First-principles data

[GGA-PBEsol] KNaH2 (P4/mmm) (remark: doubtful: the cell and its end members may not have kept one structure): ΔE_mix vs. Fm-3m NaH and Fm-3m KH = 51.61 meV per atom